## In0.9375Ga0.0625P/In0.4375Al0.5625As on InP(001)
HSE06 with spin–orbit coupling results
conduction band step from In0.9375Ga0.0625P to In0.4375Al0.5625As: 0.311 eV
valence band step from In0.4375Al0.5625As to In0.9375Ga0.0625P: -0.148 eV
calculated Eg(In0.9375Ga0.0625P): 1.365 eV
calculated Eg(In0.4375Al0.5625As): 1.528 eV

## film of Pd(111) on α-cristobalite-structured SiO2(101)
r²SCAN+rVV10 results
interfacial distance: 2.29 Å

## KI(110) [Fm-3m]/BaTe2(112) [I4/mcm] junction
r²SCAN+rVV10 with HSE06 band edges results
valence band step from BaTe2 to KI: -2.20 eV
conduction band step from BaTe2 to KI: 1.43 eV

## Ta2Si deposited on Si(001), with Ir segregation
r²SCAN results
interfacial energy γ: 1.02 J m-2

## P63/mmc Zr(10-10) on C2/m Nb6C5(11-1)
r²SCAN+rVV10 results
work of separation W_sep: 5.33 J m-2
closest atomic contact across the interface: 2.21 Å
work function difference (Zr minus Nb6C5): -0.53 eV

## KTaO3/K0.5Na0.5Ta0.25Nb0.75O3 heterostructure on a (001) SrTiO3 substrate
a dielectric-dependent hybrid with spin–orbit coupling results
valence band step from K0.5Na0.5Ta0.25Nb0.75O3 to KTaO3: -0.169 eV
calculated Eg(KTaO3): 3.854 eV
calculated Eg(K0.5Na0.5Ta0.25Nb0.75O3): 3.276 eV

## RhO2 deposited on Si(111)
r²SCAN results
interfacial energy γ: -6.82 J m-2

## Zr3Rh on amorphous HfSiO4
r²SCAN with HSE06 band edges results
remark: a learned potential made the glass; doubtful
EF − Ev at the interface: 4.854 eV

## Pnma NiSi(001) on R-3 ZnPtF6(01-12)
r²SCAN+rVV10 results
remark: this method failed a lab check: work of separation
work of separation W_sep: 2.43 J m-2

## C2/m TaTe2(20-1) on Fm-3m PbSe(110)
r²SCAN+rVV10 results
remark: this method failed a lab check: work of separation
work of separation W_sep: 0.33 J m-2

## film of Pb(001) on OsB2(110)
r²SCAN+rVV10 results
work of separation W_sep: 1.50 J m-2
equilibrium contact angle: 0 °
interfacial distance: 2.29 Å

## Pb(110) [Fm-3m]/Y2O3(110) [Ia-3] interface
r²SCAN+rVV10 with HSE06 band edges results
remark: this method failed a lab check: a barrier's change between two metals on one substrate
Ec − EF at the interface: 1.85 eV
EF − Ev at the interface: 3.83 eV

## Cu_i at the CoSi2(001)/Si(001) interface, 7-fold model, sheet concentration of 0.84×10¹⁴ atoms/cm²
r²SCAN results
remark: another sort of site lies lower; an idealized interface; this method failed its lab check
dopant-induced shift of the electron Schottky barrier: 0.00 eV

## P63/mmc NiSb(10-10) on P-3m1 CaZn2P2(10-11)
r²SCAN+rVV10 results
remark: this method failed a lab check: work of separation
work of separation W_sep: 0.54 J m-2

## Al3Sc(111) on BeAl2O4(100) (olivine structure)
r²SCAN+rVV10 results
remark: this method failed a lab check: a work of adhesion's change between two substrates
work of separation W_sep: 1.66 J m-2
W_adh (upper limit 2 × metal surface energy): 1.66 J m-2
equilibrium contact angle: 84 °

## LaIr2 deposited on 4H-SiC(000-1)
r²SCAN with HSE06 band edges results
remark: this method failed its lab check
Ec − EF at the interface: 1.24 eV
EF − Ev at the interface: 1.89 eV

## β-Ga1.75Al0.25O3/β-Al0.75In0.5Ga0.75O3 heterostructure on a (001) β-Ga2O3 substrate
a dielectric-dependent hybrid with spin–orbit coupling results
remark: this method failed a lab check: barrier for holes
valence band step from β-Al0.75In0.5Ga0.75O3 to β-Ga1.75Al0.25O3: -0.116 eV

## film of crystalline Zn3Ni on HfO2, with 2 O/nm² at the interface
r²SCAN results
remark: a learned potential made the glass; this method failed its lab check
effective metal work function: 4.401 eV

## Pbcn W2C(010) on Pnma SrCaGe(001)
r²SCAN+rVV10 results
remark: this method failed a lab check: work of separation
work of separation W_sep: 2.15 J m-2

## amorphous In0.8Hf0.2O1.6 on GaN
dielectric-dependent PBE0 results
remark: a learned potential made the glass
calculated insulator bandgap Eg: 3.188 eV

## Pnma MoO3(100) on P-421m BaS3(100)
r²SCAN+rVV10 with HSE06 band edges results
valence band step from BaS3 to MoO3: -2.81 eV
conduction band step from BaS3 to MoO3: -2.06 eV

## WS2 monolayer–Si0.1Hf0.9O2 interface
dielectric-dependent PBE0 results
remark: a learned potential made the glass; this method failed its lab check
calculated insulator bandgap Eg: 6.480 eV

## CaF2(111) [Fm-3m]/NiSi2(111) [Fm-3m] stack
r²SCAN+rVV10 results
remark: this method missed its lab check
total (electronic + ionic) out-of-plane dielectric constant of the film: 6.90

## CuGaSe2(110) [I-42d]/CuBr(110) [F-43m] junction
r²SCAN+rVV10 with dielectric-dependent hybrid r²SCAN band edges results
remark: this method missed its lab check
valence band step from CuBr to CuGaSe2: 0.60 eV
conduction band step from CuBr to CuGaSe2: -0.76 eV

## monolayer WSSe (S side down) on 1T-TaSe2
r²SCAN+rVV10 with HSE06 band edges results
remark: this method failed a lab check: a barrier's change between two contacts, against spectra
Ec − EF at the interface: 0.951 eV
EF − Ev at the interface: 0.979 eV

## amorphous Al2Si2O7 on Si
r²SCAN with hybrid band edges results
remark: a learned potential made the glass; this method failed its lab check
conduction band offset (CBO, barrier for electrons): 2.239 eV
valence band offset (VBO, barrier for holes): 5.199 eV

## Co2Si(100) [Pnma]/Ca3SiO(110) [Pnma] stack
r²SCAN+rVV10 results
closest atomic contact across the interface: 2.38 Å
interface dipole potential step ΔV: 1.66 eV

## Re3B deposited on O-terminated diamond(001)
r²SCAN with HSE06 band edges results
remark: this method failed its lab check
Ec − EF at the interface: 3.31 eV
EF − Ev at the interface: 1.99 eV

## film of Au(001) on Si2N2O(110)
r²SCAN+rVV10 results
remark: this method failed its lab check
work of separation W_sep: 1.31 J m-2
W_adh (upper limit 2 × metal surface energy): 1.31 J m-2
equilibrium contact angle: 94 °

## I-43m Pd16S7(110) on F-43m GaSb(110)
r²SCAN+rVV10 results
remark: this method failed a lab check: work of separation
work of separation W_sep: 2.06 J m-2

## substitutional Cd on the Ga site at the InAs/GaSb(001) interface, sheet concentration of 1.33×10¹⁴ atoms/cm²
HSE06 results
energy difference ΔE (Ga site in the bulk-like region of GaSb minus main interfacial site): 0.04 eV
total energy with the impurity replacing Ga in the fourth atomic layer of GaSb minus that with it at the main interface site: 0.03 eV
dopant energy on the Ga lattice site in the second GaSb atomic layer from the interface, relative to the primary interface site: 0.00 eV

## NiFe2O4(100) [Imma] [spinel (110)]/GaAs(110) [F-43m] junction
r²SCAN+rVV10 with HSE06 band edges results
valence band step from GaAs to NiFe2O4: -1.51 eV
conduction band step from GaAs to NiFe2O4: -0.31 eV